Computed values

| crystal | symmetry | system | theory | remark | calculated band-gap energy [eV] |
|---|---|---|---|---|---|
| In3V3N8 | P-6, no. 174 | -2.4% (0001) biaxial strain, out-of-plane dimension fixed | GGA-PBEsol | doubtful: the gap is so narrow that the bands may be crossed or inverted | 0.07 |
| Fe2Co3Pd3 | P4mm, no. 99 | using the Fe2Co3Ni3 cell parameters | GGA-PBEsol | - | 0.00 |